Computed values

Formula	Symmetry	System	Theory	Result
HfPd2Cu	I4/mmm	-	PET-OMat-S (machine-learned potential)	elastic constant C44 84.10 GPa; Voigt-Reuss-Hill Poisson ratio ν_VRH 0.323; aggregate compressional wave velocity V_P 4.530 km/s; v_t (polycrystal) 2.316 km/s; Debye temperature derived from elastic moduli 309.6 K
Ru2CoAl4	R-3m, rhombohedral	+1% uniaxial strain along [11-20]	DFT-HSE06	computed bandgap 0.00 eV